Formula & Space group & Theory & E$_{f}$ [eV per atom] \\
\hline
rhombohedral PbSn$_{3}$Si & R3m & SevenNet-l3i5 (machine-learned potential) & 0.17 \\
trigonal HgCd$_{3}$S$_{2}$Te$_{2}$ & P3m1 & MACE-MPA-0 (machine-learned potential) & -0.43 \\